| Crystal | Symmetry | Method | Result |
|---|---|---|---|
| PtPd9Nb2 | P4/mmm | r2SCAN | average QTAIM atomic volume of Nb 12.6 Å³; average QTAIM atomic volume of Pd 15.5 Å³; average QTAIM atomic volume of Pt 17.9 Å³ |
| MnSb3 | Pnma | r2SCAN | volume per atom 27.7 Å^3/atom |
| Ba2NF | R-3m | r2SCAN | valence-band hole effective mass within the ab plane 3.4 m_0; hole mass parallel to the c-axis 13 m_0 |
| In2IrHf6 | P-62m | r2SCAN | real part of the dielectric constant at a wavelength of 633 nm 3.5; imaginary part of the dielectric function at 633 nm 17 |